thermal ALD of Mo on Mo(110) from Mo(C6H6)2, then NH3, then H2 (doses: 10 Pa for 2 s then 100 Pa for 10 s then 100 Pa for 10 s, with 5 s purges) was studied in a mean-field microkinetic model on r²SCAN+rVV10//rev-vdW-DF2 (worse than guessing on published processes) (remark: this model missed its lab check; the model has no sink for the precursor's carbon, so any that stays limits growth; no growth of Mo, with solid MoC favoured; that may be false, as this functional puts deposition too far uphill; not yet steady; a gap in growth may be false, as a full layer can jam in the model), where its net GPC (Mo, 200 °C) equals 0.061 atoms/nm².
thermal ALD of MoSi2 on Mo/Si-terminated tetragonal MoSi2(110) from Mo(N(CH3)2)4, then SiCl4, then H2 (doses: 10 Pa for 2 s then 100 Pa for 10 s then 100 Pa for 10 s, with 5 s purges) was studied in a mean-field microkinetic model on r²SCAN+rVV10//rev-vdW-DF2 (worse than guessing on published processes) (remark: this model missed its lab check; growth from the precursor alone may be false; the model has no sink for the precursor's carbon, so any that stays limits growth; unlimited, CVD-like growth from an endless supply of gas, off the film's composition, with solid C favoured; the precursor alone deposits more if its residues can form a compound), where its net GPC (Mo, 400 °C) equals 34 atoms/nm² and its net GPC (Si, 400 °C) equals 1.5 atoms/nm².